Calculated properties

formula & case & functional & remark & result \\
\hline
pair of neutral Fe and Ba atoms in vacuum & lowest electronic state found, relative to the separated-atom limit & scalar-relativistic MP2 & not checked against measurements; less sure, as one determinant describes the pair poorly & interaction energy ΔE_int at 2 Å 2.336 eV; interaction energy ΔE_int at 2.2 Å -0.290 eV \\
an isolated pair of neutral N and Pt atoms & lowest electronic state found, relative to the separate atoms & scalar-relativistic MP2 & not checked against measurements & interaction energy ΔE_int at 0.5 Å 832.9 eV; interaction energy ΔE_int at 0.6 Å 457.9 eV; interaction energy ΔE_int at 0.7 Å 253.0 eV \\
an isolated pair of neutral Cl and Ta atoms & lowest electronic state found, relative to the separate atoms & scalar-relativistic LDA & not checked against measurements; lacks spin-orbit coupling, which matters here & interaction energy ΔE_int at 1.6 Å 3.444 eV; interaction energy ΔE_int at 1.8 Å -2.691 eV; interaction energy ΔE_int at 2 Å -4.877 eV \\
pair of neutral He and Cd atoms in vacuum & lowest electronic state found, relative to the separated-atom limit & scalar-relativistic r²SCAN & not checked against measurements & interaction energy ΔE_int at 0.3 Å 848.1 eV; interaction energy ΔE_int at 0.35 Å 585.6 eV; interaction energy ΔE_int at 0.4 Å 412.6 eV; interaction energy ΔE_int at 0.45 Å 297.4 eV; interaction energy ΔE_int at 0.5 Å 219.3 eV; interaction energy ΔE_int at 0.6 Å 127.2 eV \\
pair of neutral Cu and Ir atoms in vacuum & lowest electronic state found, relative to the separated-atom limit & scalar-relativistic MP2 & not checked against measurements; lacks spin-orbit coupling, which matters here & interaction energy ΔE_int at 1 Å 156.1 eV; interaction energy ΔE_int at 1.1 Å 94.94 eV; interaction energy ΔE_int at 1.2 Å 57.80 eV; interaction energy ΔE_int at 1.3 Å 35.06 eV; interaction energy ΔE_int at 1.4 Å 21.00 eV; interaction energy ΔE_int at 1.5 Å 12.23 eV \\
an isolated pair of neutral Cu and Pt atoms & lowest electronic state found, relative to the separate atoms & scalar-relativistic Hartree-Fock & not checked against measurements & interaction energy ΔE_int at 0.8 Å 446.3 eV; interaction energy ΔE_int at 0.9 Å 267.8 eV \\
pair of neutral Ne and Ge atoms in vacuum & lowest electronic state found, relative to the separated-atom limit & scalar-relativistic MP2 & not checked against measurements & interaction energy ΔE_int at 1.1 Å 30.05 eV; interaction energy ΔE_int at 1.2 Å 18.69 eV; interaction energy ΔE_int at 1.3 Å 11.90 eV; interaction energy ΔE_int at 1.4 Å 7.752 eV; interaction energy ΔE_int at 1.5 Å 5.158 eV; interaction energy ΔE_int at 1.6 Å 3.492 eV \\
an isolated pair of neutral Kr and Tl atoms & lowest electronic state found, relative to the separate atoms & scalar-relativistic CCSD(T) & not checked against measurements; lacks spin-orbit coupling, which matters here & interaction energy ΔE_int at 1.8 Å 13.18 eV; interaction energy ΔE_int at 2 Å 6.794 eV; interaction energy ΔE_int at 2.2 Å 3.528 eV; interaction energy ΔE_int at 2.4 Å 1.815 eV; interaction energy ΔE_int at 2.6 Å 0.908 eV; interaction energy ΔE_int at 2.8 Å 0.431 eV \\
pair of neutral Ni and Ta atoms in vacuum & lowest electronic state found, relative to the separated-atom limit & scalar-relativistic LDA & not checked against measurements; lacks spin-orbit coupling, which matters here & interaction energy ΔE_int at 1.6 Å 0.404 eV; interaction energy ΔE_int at 1.8 Å -3.463 eV; interaction energy ΔE_int at 2 Å -4.579 eV \\
pair of neutral Al and Rb atoms in vacuum & lowest electronic state found, relative to the separated-atom limit & scalar-relativistic PBE0 & not checked against measurements & interaction energy ΔE_int at 0.2 Å 9107.3 eV; interaction energy ΔE_int at 0.25 Å 5675.9 eV; interaction energy ΔE_int at 0.3 Å 3696.7 eV; interaction energy ΔE_int at 0.35 Å 2523.8 eV; interaction energy ΔE_int at 0.4 Å 1801.5 eV; interaction energy ΔE_int at 0.45 Å 1333.4 eV \\
an isolated pair of neutral Li and Nb atoms & lowest electronic state found, relative to the separate atoms & scalar-relativistic CCSD(T) & not checked against measurements & interaction energy ΔE_int at 0.8 Å 67.07 eV; interaction energy ΔE_int at 0.9 Å 42.92 eV; interaction energy ΔE_int at 1 Å 27.40 eV; interaction energy ΔE_int at 1.1 Å 17.46 eV; interaction energy ΔE_int at 1.2 Å 11.19 eV; interaction energy ΔE_int at 1.3 Å 7.311 eV \\
pair of neutral F and Zr atoms in vacuum & lowest electronic state found, relative to the separated-atom limit & scalar-relativistic LDA & not checked against measurements & interaction energy ΔE_int at 0.45 Å 990.3 eV; interaction energy ΔE_int at 0.5 Å 738.4 eV; interaction energy ΔE_int at 0.6 Å 419.5 eV; interaction energy ΔE_int at 0.7 Å 235.9 eV; interaction energy ΔE_int at 0.8 Å 132.6 eV; interaction energy ΔE_int at 0.9 Å 75.57 eV \\
an isolated pair of neutral F and Sb atoms & lowest electronic state found, relative to the separate atoms & scalar-relativistic CCSD(T) & not checked against measurements & interaction energy ΔE_int at 0.5 Å 917.6 eV; interaction energy ΔE_int at 0.6 Å 515.6 eV; interaction energy ΔE_int at 0.7 Å 307.1 eV; interaction energy ΔE_int at 0.8 Å 192.5 eV; interaction energy ΔE_int at 0.9 Å 123.3 eV; interaction energy ΔE_int at 1 Å 75.02 eV \\
pair of neutral S and V atoms in vacuum & lowest electronic state found, relative to the separated-atom limit & scalar-relativistic LDA & not checked against measurements & interaction energy ΔE_int at 1.8 Å -5.166 eV \\
pair of neutral Ti and Ru atoms in vacuum & lowest electronic state found, relative to the separated-atom limit & scalar-relativistic r²SCAN & not checked against measurements & interaction energy ΔE_int at 0.6 Å 931.0 eV; interaction energy ΔE_int at 0.7 Å 525.1 eV; interaction energy ΔE_int at 0.8 Å 293.4 eV \\
pair of neutral Rh and Ba atoms in vacuum & lowest electronic state found, relative to the separated-atom limit & scalar-relativistic CCSD(T) & not checked against measurements & interaction energy ΔE_int at 0.6 Å 1928.2 eV; interaction energy ΔE_int at 0.8 Å 686.0 eV; interaction energy ΔE_int at 0.9 Å 433.5 eV; interaction energy ΔE_int at 1 Å 270.4 eV; interaction energy ΔE_int at 1.1 Å 167.5 eV; interaction energy ΔE_int at 1.2 Å 103.3 eV \\